DFT results

NaCrSi2O6 [C2/c] was studied in r²SCAN+rVV10 (remark: the magnetic order is undecided), where its total magnetic moment per atom equals 0.3 μB/atom. Within DFT (r2SCAN), CuAu-ordered copper aluminum disulfide is found to have a ΔH<sub>f</sub> of -1.0 eV per atom. Within r²SCAN+U, rhombohedral MnF<sub>3</sub> (manganese(III) fluoride) [R3] is found to have a ΔH<sub>f</sub> of -2.7 eV per atom. As measured, MnF3 (C2/c) has a formation enthalpy of -1071.1 kJ/mol, or -2.7753 eV/atom (298 K). tetragonal Li<sub>2</sub>CrAs<sub>2</sub> [I-42d] was studied in DFT (PBE), where its atomic volume equals 21 Å³ per atom. Within DFT (r2SCAN), LiSrNbO4 [I-4] is found to have a total magnetic moment per atom of 0.0 μB/atom. tetragonal Re<sub>4</sub>CoB [I422] was studied in DFT (r2SCAN), where its ΔH<sub>f</sub> equals 0.0 eV per atom. Within a study of an altermagnet's splitting in HSE06 (with r²SCAN+U+rVV10's k-mesh correction), orthorhombic CaMn<sub>2</sub>Br<sub>6</sub> [Pnnm] (remark: from a coarse k-mesh) is found to have a mean altermagnetic spin-splitting energy calculated with the HSE06 hybrid functional of 0.041 eV. monoclinic Rb<sub>2</sub>NaOsO<sub>6</sub> [Cc] was studied in DFT (r2SCAN), where its atomic volume equals 15 Å³ per atom. Within DFT (PBE), Ba2MgCdGe2 [Pmc21] is found to have an atomic volume of 29 Å³ per atom. trigonal TlCrTe<sub>2</sub> [P-3m1] was studied in r²SCAN+rVV10, where its density equals 7.47 g/cm3, its energy above the convex hull of competing phases equals -23 meV atom⁻¹, its cohesive energy (E<sub>coh</sub>) equals 3.21 eV per atom and its density of states at the Fermi energy equals 0.15 per eV per atom. orthorhombic Cs<sub>2</sub>BeSiS<sub>4</sub> [Imm2] was studied in DFT (PBE), where its ΔH<sub>f</sub> equals -1.2 eV per atom. Within r²SCAN+U fit to orders, Monte Carlo, inverse spinel cobalt ferrite [Imma] (transition: Curie) is found to have a Curie temperature T<sub>C</sub> by total-energy mapping of 715 K. As measured, CoFe2O4 (Fd-3m) has a Curie temperature of 793 K (bulk). NbCoB [P-62m] was studied in DFT (r2SCAN), where its site magnetic moment (max.) equals 1.21 μ_B, its J<sub>s</sub> equals 0.00 T, its absolute value of the spin polarization at E<sub>F</sub> equals 0.0 % and its energy of the lowest non-ferromagnetic order relative to the ferromagnetic state equals -25 meV per magnetic atom. orthorhombic LiVO(O<sub>2</sub>)<sub>2</sub> [Imm2] was studied in DFT (PBE), where its atomic volume equals 18 Å³ per atom. Within DFT (PBE), tetragonal CeB<sub>3</sub>C [P4/mbm] is found to have a shear elastic modulus of 184.2 GPa and an E-modulus of 427 GPa. Na4Fe2O5 [C2/m] was studied in DFT (r2SCAN), where its calculated energy band gap equals 2.3 eV. trigonal Ba<sub>9</sub>FeO<sub>10</sub> [P-3m1] was studied in r²SCAN+U, where its calculated energy band gap equals 0.5 eV. Within DFT (r2SCAN), orthorhombic Na<sub>2</sub>AgInF<sub>7</sub> [Imma] is found to have a total magnetic moment per atom of 0.0 μB/atom. Within r²SCANh, tetragonal SrSiAs<sub>2</sub> [I-42d] is found to have a total magnetic moment per atom of 0.0 μB/atom. Within the RPA on formation and cohesion (on PBEsol's orbitals), LaPdGe [I41md] is found to have an energy of formation from the elements within the RPA of -0.93 eV per atom. Within r²SCAN+U, orthorhombic MnAsO<sub>2</sub>F [Pmn2<sub>1</sub>] is found to have a total magnetic moment per atom of 0.0 μB/atom. rhombohedral CdMnBr<sub>4</sub> [R-3m] was studied in r²SCAN+rVV10 (remark: the magnetic order is undecided), where its total magnetic moment per atom equals 0.0 μB/atom. Bi2S11 [Pmn21] was studied in DFT (r2SCAN), where its calculated minimum direct energy gap equals 2.02 eV. Within DFT (PBE), SrSn2P2 [R-3m] is found to have a density of 4.81 g/cm3, an energy above the convex hull of competing phases of -45 meV atom⁻¹, a cohesive energy (E<sub>coh</sub>) of 3.52 eV per atom and a density of states at the Fermi energy of 0.028 per eV per atom. Within r²SCAN+U, monoclinic HgBe<sub>3</sub>CrCl<sub>8</sub> [C2] is found to have a site magnetic moment (max.) of 3.33 μ_B, a J<sub>s</sub> of 0.00 T and an energy of the lowest non-ferromagnetic order relative to the ferromagnetic state of -86 meV per magnetic atom. Within DFT (r2SCAN), rhombohedral Na<sub>3</sub>Ca<sub>2</sub>Ac<sub>3</sub>S<sub>8</sub> [R-3m] is found to have a ΔH<sub>f</sub> of -2.2 eV per atom. Within GW (G0W0@HSE06), orthorhombic BaAl<sub>2</sub>S<sub>4</sub> (barium thioaluminate) [Fdd2] (start: HSE06) is found to have a calculated energy band gap of 5.2 eV. As measured, BaAl2S4 (cubic, Pa-3) has a band gap of 4.1 eV. cubic CaCoH<sub>3</sub> [Pm-3m] was studied in DFT (r2SCAN), where its atomic volume equals 9 Å³ per atom. cubic BeWO<sub>4</sub> (beryllium tungstate) [F-43m] was studied in DFT (r2SCAN), where its ΔH<sub>f</sub> equals -2.5 eV per atom. Within DFT (r2SCAN), tetragonal CoNiPt<sub>2</sub> [P4/mmm] is found to have a density of 15.84 g/cm3, an energy above the convex hull of competing phases of -4 meV atom⁻¹, a cohesive energy (E<sub>coh</sub>) of 5.33 eV per atom and a density of states at the Fermi energy of 0.72 per eV per atom. Within DFT (r2SCAN), Cu3Au-type Mn<sub>3</sub>Rh is found to have a density of 7.91 g/cm3, a cohesive energy (E<sub>coh</sub>) of 4.11 eV per atom and a density of states at the Fermi energy of 0.36 per eV per atom. Within r²SCAN+rVV10, Mg(IO3)2 [P21] is found to have a calculated energy band gap of 4.0 eV.